Calculated properties

Task: estimate the DFT code (r2SCAN, Freysoldt) result for fourfold vacancy beside Sr in polar HfO2 at Δμ(O) = −4.5 eV.
Answer: trap depth of the first electron 1.63 eV, E_opt of the first trapped electron 2.72 eV, U parameter of the defect centre 0.480 eV and binding energy E_bind 1.82 eV

Q: What does VASP (PBEsol, Makov-Payne) give for Y2O3 with a vacant 4-coordinated lattice site at Δμ(O) = −3 eV?
A: The trap depth of the first electron is 2.10 eV, the E_opt of the first trapped electron is 2.92 eV and the binding energy E_bind is 0.000 eV.